Computed values

crystal; space group; system; theory; remark; result
hexagonal Hf2Fe3Sn; P63/mmc, #194; neutral Sn_{Hf}, 36-atom host supercell, chemical potentials taken from the elemental phases; r²SCAN; -; defect formation energy 1.11 eV
SrAg5Al7; Imm2; Pd substituting for Ag (12-fold site), 20% Pd; r²SCAN+SOC; -; DOS within ~0.4 eV of EF 0.278 states/eV per atom
cubic AgAuSn(1 1 0) surface; F-43m, #216; thickness t = 6.8 Å; GGA-PBEsol; -; calculated energy band gap 0.00 eV
BaSI; C2/m; -; r²SCAN; -; hole effective mass mh* harmonically averaged over directions 1.412 mₑ
hexagonal Ni3C; P6322, #182; -; GGA-PBEsol; -; calculated energy band gap 0.00 eV
KTlTe5; Cm; Hg substituting for Tl, 1 in 4; GGA-PBEsol; -; DOS within ~0.4 eV of EF 0.319 states/eV per atom
BaLaZnNbO6; P1; neutral O vacancy (site 2 of 6), 40-atom cell, from the pure elements; GGA-PBEsol; -; defect formation energy 5.17 eV
rhombohedral CoNiCu2(11-20) surface; R-3m, #166; thickness t = 7.4 Å; optB88-vdW; -; "DOS within ~0.2 eV of EF 0.977 states/eV per atom; electron spin polarization in an energy window around EF -60.61 %; maximum site-projected spin moment 1.772 μ_B"
tetragonal Ti12AgZn3; P4/mmm, #123; Sn_{Zn} (site 2 of 2), 1 out of 6; SevenNet-l3i5 (machine-learned potential); -; substitution energy -0.70 eV
TiNiGa; P-62m; (10-10) surface, 5.8 Å film; GGA-PBEsol; -; work function 4.31 eV
monoclinic SnZrBr6; C2/m, #12; -; r²SCAN+D3(BJ); doubtful; hole effective mass mh* harmonically averaged over directions 0.434 mₑ
monoclinic CaY3Ni8; Cm, #8; Zn_{Ni} (site 3 of 4), 1 out of 24; SCAN+rVV10; doubtful: it includes the strain energy of another functional's geometry; substitution energy -0.14 eV
hexagonal K2HfH6(10-10) surface; P-62m, #189; thickness t = 5.4 Å; GGA-PBEsol; -; conduction band minimum below the vacuum level 0.70 eV
tetragonal InGa2Te4(1 0 1) surface; I-42m, #121; thickness t = 16.3 Å; r²SCAN; -; "mean nearest-neighbor separation 2.665 angstrom; separation of the film's two opposite outermost atomic planes 15.23 angstrom; shortest nearest-neighbor distance 2.612 angstrom"
rhombohedral MgCr3VS8; R3m, #160; Sn_{Cr}, 1 out of 6; r²SCAN; -; "net spin magnetic moment per cell 16 μ_B; maximum site-projected spin moment 3.000 μ_B"
hexagonal Co6HfGe4; P-6m2, #187; -; PET-OMat-S (machine-learned potential); -; formation enthalpy -0.32 eV atom⁻¹
orthorhombic Ag2Cu7(1 1 0) surface; Immm, #71; thickness t = 6.3 Å; r²SCAN; -; calculated energy band gap 0.00 eV
ScAl2Si; P4/mmm; Ga substituting for Al, 1 in 16; HISS; -; DOS within ~0.4 eV of EF 0.306 states/eV per atom
trigonal CeH2P2O6; P-3m1, #164; 2D sheet, 1-layer; HSE06+D3; -; conduction band minimum below the vacuum level 4.37 eV
rhombohedral Ca2BiI; R-3m, #166; S_{I}, 1 out of 7; HSE; -; "calculated widest gap in the density of states around EF 1.277 eV; calculated E_LUMO − E_HOMO 0.000 eV"
tetragonal ThPt2B2C; I4/mmm, #139; -; SOGGA; -; DOS within ~0.2 eV of EF 0.462 states/eV per atom
monoclinic Pb6CdSnS8; P2/m, #10; neutral V_{S} (next to 1 Cd and 5 Pb), 32-atom host supercell, chemical potentials taken from the elemental phases; r²SCAN; -; defect formation energy 2.49 eV
hexagonal Sc4GaC2Sb(11-20) surface; P-6m2, #187; thickness t = 6.6 Å; r²SCAN; -; "mean nearest-neighbor separation 2.288 angstrom; separation of the film's two opposite outermost atomic planes 5.861 angstrom; shortest nearest-neighbor distance 2.102 angstrom"
Y6MnSn2; -; film, in (10-10) orientation,, film thickness ~14 Å, plane indexed on the ordered lattice, Pb replacing the outermost Sn atoms; HSE; -; work function 3.14 eV
triclinic FePO4; P-1, #2; neutral V_{Fe}, cell size N_atoms = 36; HLE16; -; maximum site-projected spin moment 4.024 μ_B
orthorhombic CaPdCd; Pnma, #62; -; GGA-PBEsol; -; DOS within ~0.4 eV of EF 0.419 states/eV per atom
cubic Li2AuGe; F-43m, #216; -; r²SCAN; -; DOS within ~0.4 eV of EF 0.238 states/eV per atom
monoclinic Au3Sn2Bi2; C2/m, #12; -; r²SCAN+SOC; doubtful: it includes the strain energy of another functional's geometry; formation enthalpy -0.06 eV atom⁻¹
rhombohedral LaIrAs2(11-20) surface; R-3m, #166; thickness t = 6.1 Å; GAM; -; DOS within ~0.2 eV of EF 0.822 states/eV per atom
trigonal MnPbTeO6(11-20) surface; P312, #149; thickness t = 5.1 Å; HLE16; not the ground state; maximum site-projected spin moment 3.289 μ_B
tetragonal Sr4SbAs; P4/mmm, #123; Ca_{Sr}, 1 out of 16; GGA-PBEsol; -; DOS within ~0.4 eV of EF 0.537 states/eV per atom
trigonal Sr5Ta2Sb2O15; P3m1, #156; -; GGA-PBEsol; -; mean atomic volume 13.3 Å3/atom